Simulation summary

Compound; Symmetry; Case; Theory; Result
TiAsCl; P3m1, #156; -1% biaxial strain in the (0001) plane; PBE+D3(BJ); volume 20.1 Å³/atom
Tl3ClBr2; P-6m2, #187; -; PBE; "hole mass (harmonic mean over directions) 0.433 m_e; shear modulus (Hill average) 5.43 GPa; Young's modulus (Hill average) 14.68 GPa; elastic constant C11 19.93 GPa; elastic constant C12 13.33 GPa"